PBEsol run on monoclinic La5B2O2N4 (space group C2/m, monoclinic) finished: calculated density = 6.95 g/cm3, decomposition energy ΔEd (compound minus competing phases) = -19 meV/atom, density of states at the Fermi level = 0.23 per eV per atom